Crystal, Symmetry, Case, Theory, Remark, Ionization energy [eV], measured
In1 Te1, "P63/mmc, #194", "nanosheet, 1 layer", DFT (r2SCAN), -, 5.67, -
alpha-As2Te3(100) slab, "C2/m, #12", 13.9 Å film, DFT-PBE, -, 4.81, -
Li4PCl, R-3m, "(11-20) surface, 4.2 Å film", PBE0@PBE, -, 4.75, -
Mg1 S3 Zn2(010) slab, "Cc, #9", 17.2 Å film, DFT-PBEsol, -, 5.91, -
As2 K4 Zn1(11-20) slab, "R-3m, #166", 11.4 Å film, DFT (r2SCAN), -, 2.86, -
Cl1 Hf1 N1, -, nanosheet, DFT (LDA), -, 6.96, -
Bi1 Sb1 Se3, "R3m, #160", "nanosheet, 1 layer", MS2, doubtful, 5.73, -
HfZrS2Se2, Cm, "sheet, 1 layer", DFT (r2SCAN), doubtful, 6.01, -
As1 F6 K1(11-20) slab, "R-3, #148", 11.1 Å film, HSE06@PBE, -, 11.40, -
ordered Rb0.5Na0.5F(110) slab, "P4/mmm, #123", 5.3 Å film, DFT (r2SCAN), -, 5.71, -
ordered SnSe1.25S0.75, "Cm, #8", "nanosheet, 1 layer", PBE+D3(BJ), doubtful, 6.13, -
ordered Sn0.25Ge0.75(11-20) slab, "R3m, #160", "4.2 Å film, hydrogen-capped", DFT-PBE, -, 4.97, -
β-cristobalite SiO2, I-42d, "(110) surface, 8.9 Å film", DFT-PBE, -, 8.16, SiO2 (amorphous): ionisation energy = 9.4 eV
I1 Tl1, "Cmcm, #63", "nanosheet, 1 layer", HSE06@PBE, -, 5.69, I1 Tl1 (Cmcm): ionisation energy = 5.6 eV (photoelectric emission)
Cd1 Li4 P2(11-20) slab, "R-3m, #166", 10.9 Å film, DFT (r2SCAN), -, 4.41, -
beta-CuCl(11-20) slab, -, 7.4 Å film, hybrid DFT (HSE06), -, 6.52, -